Task: estimate the a dielectric-dependent hybrid with spin–orbit coupling result for a LaScO3/LaGaxSc1−xO3 (x = 0.75) heterostructure, coherently strained to (001)-oriented LaGa0.75Sc0.25O3 (remark: this method failed a lab check: barrier for electrons).
Answer: barrier height for electrons going from LaScO3 to LaGa0.75Sc0.25O3 0.190 eV

Q: What does HSE06 with spin–orbit coupling give for a Ge/AlxGa1−xAs (x = 0.8125) heterostructure, coherently strained to (110)-oriented Ge (remark: this method failed a lab check: barrier for electrons)?
A: The barrier height for electrons going from Ge to Al0.8125Ga0.1875As is 0.112 eV.

Task: estimate the HSE06 with spin–orbit coupling result for CdS/ZnS0.375Te0.625 on InP(001).
Answer: barrier height for electrons going from CdS to ZnS0.375Te0.625 0.908 eV, barrier height for holes going from CdS to ZnS0.375Te0.625 -1.148 eV, calculated energy gap of CdS 2.092 eV and calculated energy gap of ZnS0.375Te0.625 1.851 eV

Q: What does a dielectric-dependent hybrid with spin–orbit coupling give for a SrHfO3/LaScO3 heterostructure, coherently strained to (001)-oriented LaScO3 (remark: this method failed a lab check: barrier for electrons)?
A: The barrier height for electrons going from SrHfO3 to LaScO3 is 0.283 eV.

Task: estimate the HSE06 with spin–orbit coupling result for an InxGa1−xSb (x = 0.625)/In0.3125Al0.4375Ga0.25Sb heterostructure, coherently strained to (001)-oriented In0.375Ga0.625Sb.
Answer: barrier height for electrons going from In0.625Ga0.375Sb to In0.3125Al0.4375Ga0.25Sb 0.482 eV, barrier height for holes going from In0.625Ga0.375Sb to In0.3125Al0.4375Ga0.25Sb 0.262 eV, calculated energy gap of In0.625Ga0.375Sb 0.173 eV and calculated energy gap of In0.3125Al0.4375Ga0.25Sb 0.917 eV

Task: estimate the HSE06 with spin–orbit coupling result for a GaP/In0.0625Al0.9375As0.5625P0.4375 heterostructure, coherently strained to (001)-oriented GaP.
Answer: barrier height for electrons going from GaP to In0.0625Al0.9375As0.5625P0.4375 -0.524 eV, barrier height for holes going from GaP to In0.0625Al0.9375As0.5625P0.4375 0.073 eV, calculated energy gap of GaP 2.218 eV and calculated energy gap of In0.0625Al0.9375As0.5625P0.4375 1.767 eV

Task: estimate the HSE06 with spin–orbit coupling result for an AlAs1−xPx (x = 0.1875)/AlAs heterostructure, coherently strained to (001)-oriented GaAs.
Answer: barrier height for electrons going from AlAs0.8125P0.1875 to AlAs 0.090 eV, barrier height for holes going from AlAs0.8125P0.1875 to AlAs -0.078 eV, calculated energy gap of AlAs0.8125P0.1875 1.959 eV and calculated energy gap of AlAs 1.971 eV

Q: What does HSE06 with spin–orbit coupling give for an InxGa1−xSb (x = 0.4375)/InAs heterostructure, coherently strained to (001)-oriented GaSb?
A: The barrier height for electrons going from In0.4375Ga0.5625Sb to InAs is -0.782 eV, the barrier height for holes going from In0.4375Ga0.5625Sb to InAs is 0.718 eV, the calculated energy gap of In0.4375Ga0.5625Sb is 0.326 eV and the calculated energy gap of InAs is 0.263 eV.

Task: estimate the HSE06 with spin–orbit coupling result for a Si1−xGex (x = 0.1875)/Si heterostructure, coherently strained to (001)-oriented Si.
Answer: barrier height for electrons going from Si0.8125Ge0.1875 to Si -0.055 eV, barrier height for holes going from Si0.8125Ge0.1875 to Si 0.197 eV, calculated energy gap of Si0.8125Ge0.1875 0.980 eV and calculated energy gap of Si 1.123 eV

Q: What does HSE06 with spin–orbit coupling give for an In0.875Al0.125P0.25Sb0.75/MgSe1−xTex (x = 0.75) heterostructure, coherently strained to (110)-oriented CdSe0.5625Te0.4375 (remark: this method failed a lab check: barrier for electrons)?
A: The barrier height for electrons going from In0.875Al0.125P0.25Sb0.75 to MgSe0.25Te0.75 is 0.992 eV.

Task: estimate the HSE06 with spin–orbit coupling result for GaN/Al0.125Ga0.875N on Al0.3125Ga0.6875N(0001).
Answer: barrier height for electrons going from GaN to Al0.125Ga0.875N 0.137 eV, calculated energy gap of GaN 3.272 eV and calculated energy gap of Al0.125Ga0.875N 3.517 eV

Task: estimate the HSE06 with spin–orbit coupling result for an AlxGa1−xAs (x = 0.3125)/Zn0.5Cd0.5S0.5625Se0.4375 heterostructure, coherently strained to (110)-oriented GaAs (remark: this method failed a lab check: barrier for electrons).
Answer: barrier height for electrons going from Al0.3125Ga0.6875As to Zn0.5Cd0.5S0.5625Se0.4375 -0.588 eV

Q: What does HSE06 with spin–orbit coupling give for an Al0.75Ga0.25As0.4375P0.5625/Al0.25Ga0.75As0.4375P0.5625 heterostructure, coherently strained to (001)-oriented AlAs0.4375P0.5625?
A: The barrier height for electrons going from Al0.75Ga0.25As0.4375P0.5625 to Al0.25Ga0.75As0.4375P0.5625 is 0.261 eV, the barrier height for holes going from Al0.75Ga0.25As0.4375P0.5625 to Al0.25Ga0.75As0.4375P0.5625 is -0.287 eV, the calculated energy gap of Al0.75Ga0.25As0.4375P0.5625 is 2.048 eV and the calculated energy gap of Al0.25Ga0.75As0.4375P0.5625 is 2.022 eV.

Q: What does HSE06 with spin–orbit coupling give for a Si1−xGex (x = 0.28125)/Si1−xGex (x = 0.125) heterostructure, coherently strained to (001)-oriented Si?
A: The barrier height for electrons going from Si0.71875Ge0.28125 to Si0.875Ge0.125 is -0.056 eV, the barrier height for holes going from Si0.71875Ge0.28125 to Si0.875Ge0.125 is 0.163 eV, the calculated energy gap of Si0.71875Ge0.28125 is 0.915 eV and the calculated energy gap of Si0.875Ge0.125 is 1.022 eV.

Q: What does HSE06 with spin–orbit coupling give for In0.875Al0.125P/InP on InP(001)?
A: The barrier height for electrons going from In0.875Al0.125P to InP is -0.167 eV, the barrier height for holes going from In0.875Al0.125P to InP is -0.022 eV, the calculated energy gap of In0.875Al0.125P is 1.573 eV and the calculated energy gap of InP is 1.384 eV.

Task: estimate the a dielectric-dependent hybrid with spin–orbit coupling result for a β-AlGaO3/β-(AlxGa1−x)2O3 (x = 0.375) heterostructure, coherently strained to (010)-oriented β-AlGaO3.
Answer: barrier height for electrons going from β-AlGaO3 to β-Al0.75Ga1.25O3 -0.339 eV, calculated energy gap of β-AlGaO3 6.405 eV and calculated energy gap of β-Al0.75Ga1.25O3 6.045 eV

Task: estimate the HSE06 with spin–orbit coupling result for ZnTe/CdS0.5625Te0.4375 on ZnTe(001).
Answer: barrier height for electrons going from ZnTe to CdS0.5625Te0.4375 -1.134 eV, barrier height for holes going from ZnTe to CdS0.5625Te0.4375 0.438 eV, calculated energy gap of ZnTe 1.989 eV and calculated energy gap of CdS0.5625Te0.4375 1.293 eV

Task: estimate the HSE06 with spin–orbit coupling result for a GaAs/In0.0625Al0.4375Ga0.5As heterostructure, coherently strained to (110)-oriented GaAs.
Answer: barrier height for electrons going from GaAs to In0.0625Al0.4375Ga0.5As 0.341 eV, barrier height for holes going from GaAs to In0.0625Al0.4375Ga0.5As 0.205 eV, calculated energy gap of GaAs 1.304 eV and calculated energy gap of In0.0625Al0.4375Ga0.5As 1.850 eV

Q: What does HSE06 with spin–orbit coupling give for an In0.125Al0.8125Ga0.0625N/GaN heterostructure, coherently strained to (0001)-oriented GaN?
A: The barrier height for electrons going from In0.125Al0.8125Ga0.0625N to GaN is -0.566 eV, the calculated energy gap of In0.125Al0.8125Ga0.0625N is 4.217 eV and the calculated energy gap of GaN is 3.223 eV.

Q: What does HSE06 with spin–orbit coupling give for a GaSb/Al0.5Ga0.5As0.125Sb0.875 heterostructure, coherently strained to (001)-oriented GaSb?
A: The barrier height for electrons going from GaSb to Al0.5Ga0.5As0.125Sb0.875 is 0.278 eV, the barrier height for holes going from GaSb to Al0.5Ga0.5As0.125Sb0.875 is 0.270 eV, the calculated energy gap of GaSb is 0.589 eV and the calculated energy gap of Al0.5Ga0.5As0.125Sb0.875 is 1.138 eV.

Task: estimate the HSE06 with spin–orbit coupling result for Si0.5625Ge0.4375/Si0.90625Sn0.09375 on Si0.5Ge0.5(110).
Answer: barrier height for electrons going from Si0.5625Ge0.4375 to Si0.90625Sn0.09375 -0.212 eV, barrier height for holes going from Si0.5625Ge0.4375 to Si0.90625Sn0.09375 0.070 eV, calculated energy gap of Si0.5625Ge0.4375 1.005 eV and calculated energy gap of Si0.90625Sn0.09375 0.863 eV

Task: estimate the HSE06 with spin–orbit coupling result for a Si1−xGex (x = 0.75)/Si1−xGex (x = 0.4375) heterostructure, coherently strained to (001)-oriented Si0.25Ge0.75.
Answer: barrier height for electrons going from Si0.25Ge0.75 to Si0.5625Ge0.4375 -0.318 eV, barrier height for holes going from Si0.25Ge0.75 to Si0.5625Ge0.4375 0.192 eV, calculated energy gap of Si0.25Ge0.75 0.925 eV and calculated energy gap of Si0.5625Ge0.4375 0.798 eV

Task: estimate the a dielectric-dependent hybrid with spin–orbit coupling result for a PbZrO3/LaxBi1−xInO3 (x = 0.5) heterostructure, coherently strained to (001)-oriented BaHf0.5Sn0.5O3 (remark: this method failed a lab check: barrier for electrons).
Answer: barrier height for electrons going from PbZrO3 to La0.5Bi0.5InO3 0.464 eV

Q: What does a dielectric-dependent hybrid with spin–orbit coupling give for a NaTaO3/BaxPb1−xTiO3 (x = 0.5) heterostructure, coherently strained to (001)-oriented NaTaO3 (remark: this method failed a lab check: barrier for electrons)?
A: The barrier height for electrons going from NaTaO3 to Ba0.5Pb0.5TiO3 is -0.600 eV.